Computed values

Sr3ZrHfTiO9 [Amm2], at 20 GPa by GGA-PBEsol -> mean electron mass 0.52 m_e
4H-ZnSe [P63mc] by GLLB-SC -> theoretical band gap 2.39 eV; vs lab value: ZnSe (phase not stated): band gap 2.7 eV (300 K, direct; zincblende and wurtzite not distinguished)
AgBiO2 [C2/m], +1.2% uniaxial strain along [001] by DFT-LDA -> energy relative to the unstrained cell 0.583 meV/atom, uniaxial stress, positive in tension 0.908 GPa
ZrSn2S3Se3, isolated sheet by GGA-PBE (remark: doubtful) -> electron affinity 5.74 eV
M'-type YTaO4 by GGA-PBE -> mean electron mass 1.72 m_e
L10 MnAl by GGA-PBE -> volume 13.3 Å³/atom
SiWO5 [Pm] by CHGNet 0.3.0 (machine-learned potential) -> volume 13.7 Å³/atom
rock-salt TlBr [Fm-3m] by r²SCAN -> mean electron mass 0.33 m_e; vs lab value: TlBr (cubic, Pm-3m): electron mass 0.5 m_e (polaron)
Sc3AlGaN5 [Cm] by PET-OMat-S (machine-learned potential) (remark: without LO-TO splitting) -> top optical phonon 688 cm-1
ordered W0.25Mo0.75Te2 [P-6m2], +2% uniaxial strain parallel to [0001] by HSE06@PBE -> theoretical smallest direct gap 1.501 eV
AgIn [P4/mmm] by PBE+D3(BJ) -> density of states within about 0.2 eV of the Fermi level 0.336 states/eV per atom, mean Fermi velocity 12.07 10⁵ m/s
ZnTe [F-43m], under biaxial strain of +1% in the (110) plane by HSE06@PBE -> theoretical band gap 2.08 eV; vs lab value: unstrained ZnTe (cubic, F-43m): band gap 2.2 eV (298 K)
Ge3Si [C2/m], +3% uniaxial strain along [001], other dimensions held by r²SCAN -> energy relative to the unstrained cell 9.703 meV/atom, uniaxial stress, positive in tension 4.573 GPa
Zr4TaC5 [I4/mmm], -1.6% uniaxial strain parallel to [100] by SevenNet-0 (machine-learned potential) -> energy relative to the unstrained cell 3.438 meV/atom, uniaxial stress, positive in tension -5.396 GPa
YScInN3 [Imm2] by GGA-PBEsol -> volume 12.7 Å³/atom
CdLaScO4 [I4mm] by GGA-PBEsol -> hole mass (harmonic mean over directions) 1.136 m_e
ordered WSe1.25Te0.75 [P3m1], -1% uniaxial strain parallel to [1-100] by PBE+D3(BJ) -> theoretical smallest direct gap 1.029 eV
NbWAl10 [P312], -0.75% biaxial strain in the (0001) plane by MACE-MPA-0 (machine-learned potential) -> volume 15.3 Å³/atom
NbSi [Cmmm] by PET-OMat-S (machine-learned potential) (remark: without LO-TO splitting) -> top optical phonon 384 cm-1
Ru3Ir2NiCu2 [C222] by GGA-PBEsol -> density 14.17 g/cm³, mean distance to the nearest neighbour 2.597 Å, lattice constant a 5.203 Å, lattice constant b 7.561 Å, lattice constant c 5.202 Å, mean distance from the Ir site to its 12 nearest neighbours 2.626 Å
Sn3SSeTe [P3m1] by r²SCAN -> lattice constant a 4.281 Å, lattice constant c 10.75 Å, density 5.792 g/cm³, mean distance to the nearest neighbour 2.912 Å
PtNi3Ge4 [Pm] by GGA-PBE -> volume 14.7 Å³/atom
TiMoCN [R3m] by optB88-vdW -> density of states within about 0.2 eV of the Fermi level 0.400 states/eV per atom, mean Fermi velocity 5.092 10⁵ m/s
In2ScAlN4 [P3m1] by GGA-PBE (remark: doubtful) -> mean electronic relative permittivity 7.085